{"formula": "hcp Sn", "xc": "revPBE", "remark": "doubtful: it includes the strain energy of another functional's geometry", "total energy relative to the beta-tin structure [meV/atom]": 19.10}